[r2SCAN meta-GGA] Bi1 Br1 Sr4 Te2 in I4/mmm, no. 139, (100) surface, 6.6 Å thick film: calculated smallest direct gap = 1.695 eV
[DFT (PBEsol)] Pb3S2Br2 in C2/m, (001) surface, 7.6 Å film: calculated smallest direct gap = 1.598 eV